{"compound": "β-SnS", "space_group": "Cmcm", "method": "SCAN", "strong-absorption edge at α = 10 × 10⁴ cm⁻¹ [eV]": 1.429, "reflectance at 589 nm [%]": 50.22, "index of refraction n for 589 nm light": 5.212, "k (589 nm)": 1.815, "index of refraction n for 193 nm light": 1.256, "k (193 nm)": 2.132, "expt.": "SnS (orthorhombic): refractive index = 3.6 (single crystal, infrared, extrapolated to zero wavelength, excluding lattice and free-carrier parts, infrared reflection)"}
{"compound": "4H-SnS2", "space_group": "P63mc", "system": "at 2 GPa", "method": "HSE06+D3(BJ)", "strong-absorption edge at α = 10 × 10⁴ cm⁻¹ [eV]": 3.179, "reflectance at 589 nm [%]": 22.77, "index of refraction n for 589 nm light": 2.825, "k (589 nm)": 0.000, "index of refraction n for 193 nm light": 3.009, "k (193 nm)": 1.843, "expt.": "SnS2 (CdI2 type, P-3m1) at ambient pressure: refractive index = 2.72 (single crystal, at 2100 nm, in the basal plane, 300 K, reflectivity)"}